First-principles data

RPBE gives antimony diffusion along the Σ5 (310)[001] symmetric tilt grain boundary in fcc copper (remark: the same calculation in r2SCAN missed its lab check) a migration barrier of the pair of substitutional Sb and a vacancy on Cu sites (along [001]) of 0.99 eV, a migration barrier of the Sb interstitial or interstitialcy (along [001]) of 0.92 eV and a migration barrier of the Sb interstitial or interstitialcy (along [1-30]) of 1.01 eV.